DFT results

Within r²SCAN+rVV10, rhombohedral RbDyO2(0001) covered by rhombohedral Al4C3(0001) is found to have an ideal work of separation (W_sep) of 0.243 J/m², a minimum atom–atom distance between film and substrate of 3.78 Å and an interface dipole potential step ΔV of 1.45 eV. rhombohedral Al2O3(11-23) covered by rhombohedral RbDyO2(10-14) was studied in r²SCAN+rVV10, where its ideal work of separation (W_sep) equals 1.88 J/m², its minimum atom–atom distance between film and substrate equals 1.75 Å and its interface dipole potential step ΔV equals -2.23 eV. Within r²SCAN+rVV10, hexagonal TaS2(0001) covered by fluorite-type NiSi2(111) is found to have an ideal work of separation (W_sep) of 0.847 J/m², a minimum atom–atom distance between film and substrate of 2.37 Å and a contact potential difference of -1.41 eV. Within r²SCAN+rVV10, rhombohedral Sb2Te3(0001) covered by chalcopyrite AgAlTe2(101) is found to have an ideal work of separation (W_sep) of 0.218 J/m², a minimum atom–atom distance between film and substrate of 2.93 Å and an interface dipole potential step ΔV of 0.218 eV. cubic ScB12(110) covered by fcc Pt(111) was studied in r²SCAN+rVV10, where its ideal work of separation (W_sep) equals 4.75 J/m², its minimum atom–atom distance between film and substrate equals 2.07 Å and its contact potential difference equals 1.84 eV. tetragonal HfO2(101) covered by hexagonal Ta3AlC2(0001) was studied in r²SCAN+rVV10 (remark: this method failed a lab check: work of separation), where its ideal work of separation (W_sep) equals 2.19 J/m². tetragonal Ba2HfS4(001) covered by monoclinic SrSiO3(100), coincidence cell 2 was studied in r²SCAN+rVV10, where its ideal work of separation (W_sep) equals 0.545 J/m², its minimum atom–atom distance between film and substrate equals 2.55 Å and its interface dipole potential step ΔV equals -0.763 eV. NbN(001) with a W(110) overlayer was studied in r²SCAN+rVV10, where its separation work equals 3.48 J/m², its W_adh (upper limit 2 × metal surface energy) equals 3.48 J/m², its θc equals 96.4 degrees and its interfacial separation equals 2.13 Å. Within r²SCAN+rVV10, cubic CaSe(100) covered by anti-PbCl2-type Cs2S(001) is found to have an ideal work of separation (W_sep) of 0.363 J/m², a minimum atom–atom distance between film and substrate of 2.79 Å and an interface dipole potential step ΔV of -1.33 eV. Within r²SCAN+rVV10, Ruddlesden-Popper Ca3Ti2O7(100) covered by anti-PbCl2-type Cs2S(100) is found to have an ideal work of separation (W_sep) of 0.359 J/m², a minimum atom–atom distance between film and substrate of 2.73 Å and an interface dipole potential step ΔV of -1.29 eV. rhombohedral MgCN2(11-20) covered by orthorhombic ScGe2(010), coincidence cell 3 was studied in r²SCAN+rVV10 (remark: this method failed a lab check: work of separation), where its ideal work of separation (W_sep) equals 0.782 J/m². Within r²SCAN+rVV10, antifluorite K2S(111) covered by fcc Cu(111) (remark: this method failed a lab check: work of separation) is found to have an ideal work of separation (W_sep) of 0.401 J/m².